First-principles data

HSE06 predicts that a Be–Ge defect pair (Be$_\text{Ga}$–Ge$_\text{Ga}$) in β-Ga$_2$O$_3$ (No. 12) (charge +1, spin 1/2, on the Ga site with 4 O at a mean 1.84 Å and the Ga site with 4 O at a mean 1.84 Å, about C1 symmetry, nucleus: Be with 4 O at 1.60 to 1.90 Å, part of the defect, 1.9 Å from the atom with the most spin) has a principal ⁹Be hyperfine coupling smallest in magnitude of 0.22 MHz, an intermediate-magnitude principal ⁹Be hyperfine value of 3.57 MHz and a principal ⁹Be hyperfine coupling largest in magnitude of 3.72 MHz.